Calculated properties

formula & space group & case & method & tensile surface stress averaged over directions [N/m] \\
\hline
CsCl-type ThTe (111) surface & - & a half layer of Te termination above Th & r²SCAN+rVV10 & 1.4 \\
La3Ni (100) surface & Pnma, #62 & 2 La termination above Ni & r2SCAN meta-GGA & 0.8 \\
BaTaS3 (10-10) surface & P63/mmc, #194 & BaS termination above 2 S & r2SCAN meta-GGA & -0.1 \\
TmNiGa & Pnma & (100) surface, ending in Tm over Ga & r2SCAN meta-GGA & 1.0 \\
LaMo6Se8 & R-3 & (11-20) surface, ending in half a plane of Se over half a plane of Se and Mo & r2SCAN meta-GGA & 0.9 \\
Heusler Ni2TiGa (111) surface & - & a half layer of Ga termination above Ni & r2SCAN meta-GGA & 1.8 \\
TiW2AlC2 (10-10) surface & P63/mmc, #194 & 0.5 Al (out of TiAl) termination above W (out of WC), C (out of WC), TiAl0.5 (out of TiAl) and WC & r2SCAN meta-GGA & 1.6 \\
Y5In3 (0001) surface & P63/mcm, #193 & a half layer of Y termination above Y3In3 & r2SCAN meta-GGA & 0.2 \\
Zn3Se2S (010) surface & Cc, #9 & Zn2SeS termination above Zn2Se2 & r2SCAN meta-GGA & 0.1 \\